Simulation summary

DFT-LDA run on Ga3InN3Sb (space group P3m1) finished: electronic DOS in a window of about ±0.2 eV centered on the Fermi energy = 0.174 states/eV per atom
DFT (PBEsol) run on IrCo5 (space group P4/mmm), -1.5% (001) biaxial strain finished: electronic DOS in a window of about ±0.2 eV centered on the Fermi energy = 1.272 states/eV per atom, spin polarisation of the electronic states near the Fermi level = -43.07 %, maximum spin magnetic moment on a single atom = 1.653 Bohr magnetons, E_strained − E_unstrained = 5.275 meV per atom, mean in-plane stress σ∥ (positive = tensile) = -5.096 GPa
r2SCAN meta-GGA run on Y2Cu2Cd (space group Immm), on the lattice of La2Cu2Cd finished: electronic DOS in a window of about ±0.2 eV centered on the Fermi energy = 0.664 states/eV per atom
HSE12s run on NiCo6Ru (space group P4/mmm) (remark: doubtful: the cell isn't fully relaxed) finished: electronic DOS in a window of about ±0.2 eV centered on the Fermi energy = 0.314 states/eV per atom, spin polarisation of the electronic states near the Fermi level = -48.03 %, maximum spin magnetic moment on a single atom = 2.447 Bohr magnetons
DFT-LDA run on Zr2C3 (space group Cmcm), in the unit cell of Zr2B3 finished: electronic DOS in a window of about ±0.2 eV centered on the Fermi energy = 0.283 states/eV per atom
DFT-LDA run on CoPt6In (space group P4/mmm) (remark: not the ground state) finished: electronic DOS in a window of about ±0.2 eV centered on the Fermi energy = 1.240 states/eV per atom, spin polarisation of the electronic states near the Fermi level = -29.02 %, maximum spin magnetic moment on a single atom = 1.889 Bohr magnetons
MS-PBEl run on Ni4Fe3W (space group I4/mmm), at 8 gigapascals finished: electronic DOS in a window of about ±0.2 eV centered on the Fermi energy = 0.530 states/eV per atom, spin polarisation of the electronic states near the Fermi level = 14.87 %, maximum spin magnetic moment on a single atom = 2.734 Bohr magnetons
BLYP+SOC run on PtCu2 (space group P-3m1) finished: electronic DOS in a window of about ±0.2 eV centered on the Fermi energy = 0.362 states/eV per atom